DFT (LDA) run on CuZn2InSe4 [I-42m], at 2 GPa finished: softest optical mode frequency at q = 0 (negative if unstable) = 60.07 cm-1
MACE-MPA-0 (machine-learned potential) run on tetragonal WSi2, -1.5% equibiaxial strain in (100) finished: softest optical mode frequency at q = 0 (negative if unstable) = 250.3 cm-1